First-principles data

Within PBE+D3(BJ), a freestanding sheet of NbSe2 (space group P6_3/mmc) (1 ML) is found to have a density of states N(E) averaged over approximately EF ± 0.2 eV of 0.885 states/eV per atom.

A (001)-oriented film of HfPdSi (t ≈ 11 Å, outermost Si atoms replaced with Ta) was studied in DFT-PBEsol, where its density of states N(E) averaged over approximately EF ± 0.2 eV equals 0.876 states/eV per atom.

the (111) IrSi2 surface (space group Fm-3m) (9.8 Å slab) was studied in DFT-r2SCAN, where its density of states N(E) averaged over approximately EF ± 0.2 eV equals 0.550 states/eV per atom.

A (0001) film of Al (about 12 Å thick) was studied in DFT-PBEsol (remark: doubtful), where its density of states N(E) averaged over approximately EF ± 0.2 eV equals 0.486 states/eV per atom.

Al2B2N3P (space group Cm) was studied in DFT-PBEsol, where its density of states N(E) averaged over approximately EF ± 0.2 eV equals 0.220 states/eV per atom.

A (0001) film of Mn3Ir (about 8 Å thick, with Mg for the outermost Mn) was studied in DFT (LDA), where its density of states N(E) averaged over approximately EF ± 0.2 eV equals 1.009 states/eV per atom.

the (110) C54-TiSi2 surface (8.2 Å slab) was studied in vdW-DF-C09, where its density of states N(E) averaged over approximately EF ± 0.2 eV equals 0.552 states/eV per atom.

The (010) surface of W5Mo (space group Cmmm) (6.7 Å film) was studied in optB88-vdW, where its density of states N(E) averaged over approximately EF ± 0.2 eV equals 0.947 states/eV per atom.

Within DFT-PBE, the (100) D022 VAl3 surface (space group I4/mmm) (3.8 Å slab) is found to have a density of states N(E) averaged over approximately EF ± 0.2 eV of 0.769 states/eV per atom, a spin polarization near the Fermi level of -3.53 % and a highest spin magnetic moment among all atomic sites of 1.360 μB.

The (100) surface of CoNi6 (space group C2/m) (9.9 Å film) was studied in DFT-PBEsol, where its density of states N(E) averaged over approximately EF ± 0.2 eV equals 1.449 states/eV per atom, its spin polarization near the Fermi level equals -75.95 % and its highest spin magnetic moment among all atomic sites equals 1.727 μB.

Within DFT-PBEsol, the (11-20) Re3N surface (space group P-6m2) (7.0 Å slab) is found to have a density of states N(E) averaged over approximately EF ± 0.2 eV of 0.781 states/eV per atom.

Within DFT-PBEsol, the (001) Co3Cu2 surface (space group C2/m) (11.8 Å slab) is found to have a density of states N(E) averaged over approximately EF ± 0.2 eV of 1.050 states/eV per atom, a spin polarization near the Fermi level of -66.70 % and a highest spin magnetic moment among all atomic sites of 1.680 μB.

The (010) surface of Pt3Ge (space group C2/m) (3.9 Å film) was studied in DFT-PBEsol, where its density of states N(E) averaged over approximately EF ± 0.2 eV equals 0.784 states/eV per atom.

the (101) Th2Al surface (space group I4/mcm) (6.7 Å slab) was studied in r2SCAN+SOC, where its density of states N(E) averaged over approximately EF ± 0.2 eV equals 1.305 states/eV per atom.

the (10-10) NiAs-type NiTe surface (space group P6_3/mmc) (13.8 Å slab) was studied in DFT (LDA), where its density of states N(E) averaged over approximately EF ± 0.2 eV equals 0.610 states/eV per atom.

the (111) Li3Sb surface (space group Pm-3m) (7.1 Å slab) was studied in DFT (LDA), where its density of states N(E) averaged over approximately EF ± 0.2 eV equals 0.455 states/eV per atom.